Simulation summary

crystal; case; functional; remark; result
ZnO (P63mc) with F on 2.08% of the O sites (8.8×10²⁰ cm⁻³); periodic array of neutral dopants, at the undoped r2SCAN lattice, no spin-orbit coupling; r2SCAN meta-GGA; not checked against measurements; "ratio of doped to pristine band group velocity at the Fermi level, with supercell folding corrected for 0.99; Bloch character of the unfolded band at the Fermi energy 99 %; F character of the band at the Fermi surface 0.6 %; contribution of the replaced host atom to the band at the Fermi surface before doping 1.2 %"
3C-SiC (F-43m) with Bi on 3.12% of the Si sites (1.5×10²¹ cm⁻³); periodic array of neutral dopants, at the undoped r2SCAN lattice, no spin-orbit coupling; TASK on r²SCAN geometries; not checked against measurements; "ratio of doped to pristine band group velocity at the Fermi level, with supercell folding corrected for 0.98; Bloch character of the unfolded band at the Fermi energy 97 %; Bi character of the band at the Fermi surface 4.7 %; contribution of the replaced host atom to the band at the Fermi surface before doping 2.3 %"
SnO2 (P42/mnm) with Ta on 4.17% of the Sn sites (1.1×10²¹ cm⁻³); periodic array of neutral dopants, at the undoped r2SCAN lattice, no spin-orbit coupling; LAK on r²SCAN geometries; not checked against measurements; "ratio of doped to pristine band group velocity at the Fermi level, with supercell folding corrected for 0.96; Bloch character of the unfolded band at the Fermi energy 95 %; Ta character of the band at the Fermi surface 1.5 %; contribution of the replaced host atom to the band at the Fermi surface before doping 2.3 %"
SiGe (F-43m) at a substitutional Sn doping level of 8.7×10²⁰ cm⁻³ (Si-site dopant fraction x = 3.7%); non-SOC calculation, ordered alloy host at its undoped r2SCAN lattice constants, periodic neutral impurity array; HSE06 on r²SCAN geometries; not checked against measurements; "zone-folding-corrected conduction-band group velocity relative to the undoped band's, at the Fermi level that one electron per dopant would give 1.01; unfolded conduction band (CB) weight at the Fermi level for an electron density equal to the dopant density 99 %; Sn character of the CB (at E_F for 1 e⁻ per dopant) 1.8 %; pre-doping CB weight on the replaced atom at E_F for 1 e⁻ per dopant 1.7 %"
β-Ga₂O₃ (space group C2/m) doped with 3.2×10²¹ cm⁻³ Br (5.56% substitution on the O sublattice); periodic array of neutral dopants, site beside 3 Ga (1 of them tetrahedral), at the undoped r2SCAN lattice, no spin-orbit coupling; r2SCAN meta-GGA; "not checked against measurements; forms that distort the whole host were lower"; "ratio of doped to pristine band group velocity at the Fermi level, with supercell folding corrected for 0.90; Bloch character of the unfolded band at the Fermi energy 75 %; Br character of the band at the Fermi surface 2.2 %; contribution of the replaced host atom to the band at the Fermi surface before doping 3.3 %"
Sn-substituted Si₃Ge (P-4m2, 4.17% of the Si sublattice, dopant concentration 1.5×10²¹ cm⁻³); ordered alloy, periodic array of neutral dopants, site beside 2 Si and 2 Ge, at the undoped r2SCAN lattice, site symmetry mm2, no spin-orbit coupling; r2SCAN meta-GGA; "not checked against measurements; another form is close in energy, and other methods may prefer it"; "zone-folding-corrected conduction-band group velocity relative to the undoped band's, at the Fermi level that one electron per dopant would give 1; unfolded conduction band (CB) weight at the Fermi level for an electron density equal to the dopant density 97 %; Sn character of the CB (at E_F for 1 e⁻ per dopant) 4.0 %; pre-doping CB weight on the replaced atom at E_F for 1 e⁻ per dopant 3.0 %"
InGaZnO₄:Ce (R3m, 25% substitution on the Ga site, [Ce] = 3.1×10²¹ cm⁻³); crystalline, Ga and Zn in distinct layers, ordered neutral dopants, lattice constants fixed at pristine r2SCAN values, SOC neglected; HSE06 on r²SCAN geometries; not checked against measurements; "zone-folding-corrected conduction-band group velocity relative to the undoped band's, at the Fermi level that one electron per dopant would give 0.99; unfolded conduction band (CB) weight at the Fermi level for an electron density equal to the dopant density 75 %; Ce character of the CB (at E_F for 1 e⁻ per dopant) 8.1 %; pre-doping CB weight on the replaced atom at E_F for 1 e⁻ per dopant 4.3 %"
InP (F-43m) at a substitutional Mg doping level of 6.1×10²⁰ cm⁻³ (In-site dopant fraction x = 3.12%); regular array of uncharged dopant atoms, r2SCAN+rVV10-optimized cell of the undoped host, spin-orbit effects omitted; HSE06 on r²SCAN geometries; not checked against measurements; "ratio of doped to pristine band group velocity at the Fermi level, with supercell folding corrected for 0.98; Bloch character of the unfolded band at the Fermi energy 99 %; Mg character of the band at the Fermi surface 0.3 %; contribution of the replaced host atom to the band at the Fermi surface before doping 0.8 %"
4H-SiC (P63mc) with As on 0.781% of the Si sites (3.8×10²⁰ cm⁻³); periodic array of neutral dopants, site beside 4 C (quasi-cubic), at the undoped r2SCAN lattice, site symmetry 3m, no spin-orbit coupling; LAK on r²SCAN geometries; "not checked against measurements; another form is close in energy, and other methods may prefer it"; "ratio of doped to pristine band group velocity at the Fermi level, with supercell folding corrected for 0.94; Bloch character of the unfolded band at the Fermi energy 80 %; As character of the band at the Fermi surface 3.7 %; contribution of the replaced host atom to the band at the Fermi surface before doping 0.5 %"
InGaZnO4 (R3m) with Sb on 6.25% of the Zn sites (7.7×10²⁰ cm⁻³); crystal with Ga and Zn in separate layers, periodic array of neutral dopants, at the undoped r2SCAN lattice, site symmetry m, no spin-orbit coupling; r2SCAN meta-GGA; not checked against measurements; "ratio of doped to pristine band group velocity at the Fermi level, with supercell folding corrected for 0.87; Bloch character of the unfolded band at the Fermi energy 88 %; Sb character of the band at the Fermi surface 2.4 %; contribution of the replaced host atom to the band at the Fermi surface before doping 0.5 %"
InAs (space group F-43m) doped with S to 1.1×10²¹ cm⁻³ (6.25% substitution of As); regular array of uncharged dopant atoms, r2SCAN+rVV10-optimized cell of the undoped host, spin-orbit effects omitted; r2SCAN meta-GGA; not checked against measurements; "ratio of doped to pristine band group velocity at the Fermi level, with supercell folding corrected for 0.99; Bloch character of the unfolded band at the Fermi energy 90 %; S character of the band at the Fermi surface 4.6 %; contribution of the replaced host atom to the band at the Fermi surface before doping 2.8 %"
3C-SiC (F-43m) with Bi on 1.56% of the C sites (7.6×10²⁰ cm⁻³); periodic array of neutral dopants, at the undoped r2SCAN lattice, no spin-orbit coupling; LAK on r²SCAN geometries; "not checked against measurements; the mass is rough, as the band is strongly mixed"; ratio of doped to pristine band group velocity at the Fermi level, with supercell folding corrected for 1.03
hexagonal GaN (P63mc) in which Te substitutes for 2.08% of the N (dopant concentration 9.2×10²⁰ cm⁻³); periodic dopants in charge state q = 0, undoped lattice parameters from r2SCAN, w/o SOC; HSE06 on r²SCAN geometries; not checked against measurements; "ratio of doped to pristine band group velocity at the Fermi level, with supercell folding corrected for 0.99; Bloch character of the unfolded band at the Fermi energy 87 %; Te character of the band at the Fermi surface 0.6 %; contribution of the replaced host atom to the band at the Fermi surface before doping 1.4 %"
4H polytype of SiC (P6₃mc) with gallium substituted for 2.78% of its silicon atoms (1.3×10²¹ dopants per cm³); dopants: neutral and periodic, site: hexagonal, neighbors: 4 C, lattice: undoped r2SCAN, site symmetry: 3m, SOC: off; TASK on r²SCAN geometries; "not checked against measurements; another form is close in energy, and other methods may prefer it; the mass is rough, as the band is strongly mixed"; ratio of doped to pristine band group velocity at the Fermi level, with supercell folding corrected for 0.94
InP (F-43m) at a substitutional Ge doping level of 6.1×10²⁰ cm⁻³ (P-site dopant fraction x = 3.12%); regular array of uncharged dopant atoms, r2SCAN+rVV10-optimized cell of the undoped host, spin-orbit effects omitted; LAK on r²SCAN geometries; "not checked against measurements; the mass is rough, as the band is strongly mixed"; ratio of doped to pristine band group velocity at the Fermi level, with supercell folding corrected for 0.98
4H polytype of SiC (P6₃mc) in which tin occupies 0.781% of the silicon sites (3.8×10²⁰ dopants per cm³); dopants: neutral and periodic, site: hexagonal, neighbors: 4 C, lattice: undoped r2SCAN, site symmetry: 3m, SOC: off; TASK on r²SCAN geometries; "not checked against measurements; another form is close in energy, and other methods may prefer it"; "zone-folding-corrected conduction-band group velocity relative to the undoped band's, at the Fermi level that one electron per dopant would give 0.99; unfolded conduction band (CB) weight at the Fermi level for an electron density equal to the dopant density 99 %; Sn character of the CB (at E_F for 1 e⁻ per dopant) 0.6 %; pre-doping CB weight on the replaced atom at E_F for 1 e⁻ per dopant 0.6 %"